Calculated properties

When an isolated Hf atom adsorbed at the B-type ledge of Ti(0001) (triangular microfacet geometry) is calculated with transition-state theory on PBEsol (remark: the same calculation in r2SCAN+rVV10 missed its lab check on barriers; the adatom is metastable, as it's lower once it enters or rearranges the surface; the prefactor is assumed, and may be tenfold off), the kex,down per path (T = 25 °C) is 1.6e+07 s⁻¹, the kex,down per path (T = 100 °C) is 1.6e+08 s⁻¹, the kex,down per path (T = 250 °C) is 2.2e+09 s⁻¹ and the kex,down per path (T = 400 °C) is 9.7e+09 s⁻¹.
When an isolated Sb atom adsorbed at the B-type ledge of Cu(111) (triangular microfacet geometry) is calculated with transition-state theory on PBEsol with r2SCAN+rVV10's prefactor (remark: the same calculation in r2SCAN+rVV10 missed its lab check on barriers; the prefactor is assumed, and may be tenfold off; only a scale, as the barrier is under 3 kT), the kex,down per path (T = 25 °C) is 6.3e+11 s⁻¹, the kex,down per path (T = 100 °C) is 7.6e+11 s⁻¹, the kex,down per path (T = 250 °C) is 9.5e+11 s⁻¹ and the kex,down per path (T = 400 °C) is 1.1e+12 s⁻¹.
When a single Zr adatom at a square-microfacet (A-type) step on the Al(111) surface is calculated with transition-state theory on r2SCAN+rVV10 (remark: this method missed its lab check on barriers; the adatom is metastable, as it's lower once it enters or rearranges the surface; the prefactor is assumed, and may be tenfold off), the kex,down per path (T = 25 °C) is 9e+08 s⁻¹, the kex,down per path (T = 100 °C) is 4.2e+09 s⁻¹, the kex,down per path (T = 250 °C) is 2.5e+10 s⁻¹ and the kex,down per path (T = 400 °C) is 6.6e+10 s⁻¹.
We ran transition-state theory on r2SCAN+rVV10 on an isolated Ni atom adsorbed at the B-type ledge of Ag(111) (triangular microfacet geometry) (remark: this method missed its lab check on barriers; the prefactor is assumed, and may be tenfold off) and found that its kex,down per path (T = 25 °C) is 8.6e+10 s⁻¹.
We ran transition-state theory on RPBE with r2SCAN+rVV10's prefactor on In adatom at a close-packed Pt(100) step (remark: the same calculation in r2SCAN+rVV10 missed its lab check on barriers; the prefactor is assumed, and may be tenfold off) and found that its kex,down per path (T = 25 °C) is 0.13 s⁻¹, its kex,down per path (T = 100 °C) is 69 s⁻¹, its kex,down per path (T = 250 °C) is 83000 s⁻¹ and its kex,down per path (T = 400 °C) is 4.3e+06 s⁻¹.
When Rh adatom at a close-packed V(110) step is calculated with transition-state theory on RPBE with PBEsol's prefactor (remark: the same calculation in r2SCAN+rVV10 missed its lab check on barriers; the adatom is metastable, as it's lower once it enters or rearranges the surface; the prefactor is assumed, and may be tenfold off), the kex,down per path (T = 25 °C) is 38000 s⁻¹, the kex,down per path (T = 100 °C) is 1.3e+06 s⁻¹, the kex,down per path (T = 250 °C) is 7.4e+07 s⁻¹ and the kex,down per path (T = 400 °C) is 7e+08 s⁻¹.
We ran transition-state theory on RPBE with PBEsol's prefactor on Cu adatom at a close-packed Pd(100) step (remark: the same calculation in r2SCAN+rVV10 missed its lab check on barriers; the slab's magnetism may be an artefact; the prefactor is assumed, and may be tenfold off) and found that its kex,down per path (T = 25 °C) is 20 s⁻¹, its kex,down per path (T = 100 °C) is 3700 s⁻¹, its kex,down per path (T = 250 °C) is 1.4e+06 s⁻¹ and its kex,down per path (T = 400 °C) is 3.8e+07 s⁻¹.
When Pd adatom at a close-packed Mo(110) step is calculated with transition-state theory on r2SCAN+rVV10 (remark: this method missed its lab check on barriers; the slab's magnetism may be an artefact; the prefactor is assumed, and may be tenfold off), the kex,down per path (T = 25 °C) is 5.7e-07 s⁻¹, the kex,down per path (T = 100 °C) is 0.0028 s⁻¹, the kex,down per path (T = 250 °C) is 46 s⁻¹ and the kex,down per path (T = 400 °C) is 10000 s⁻¹.
We ran transition-state theory on PBEsol with r2SCAN+rVV10's prefactor on an isolated Rh atom adsorbed at the B-type ledge of Ir(111) (triangular microfacet geometry) (remark: the same calculation in r2SCAN+rVV10 missed its lab check on barriers; the prefactor is assumed, and may be tenfold off) and found that its kex,down per path (T = 25 °C) is 0.043 s⁻¹, its kex,down per path (T = 100 °C) is 24 s⁻¹, its kex,down per path (T = 250 °C) is 33000 s⁻¹ and its kex,down per path (T = 400 °C) is 1.8e+06 s⁻¹.
We ran transition-state theory on r2SCAN+rVV10 with RPBE's prefactor on a single Nb adatom at an A step (with a square microfacet) of Ni(111) (remark: this method missed its lab check on barriers; the adatom is metastable, as it's lower once it enters or rearranges the surface; the prefactor is assumed, and may be tenfold off; only a scale, as the barrier is under 3 kT) and found that its kex,down per path (T = 25 °C) is 1.1e+12 s⁻¹, its kex,down per path (T = 100 °C) is 1.4e+12 s⁻¹, its kex,down per path (T = 250 °C) is 1.7e+12 s⁻¹ and its kex,down per path (T = 400 °C) is 2e+12 s⁻¹.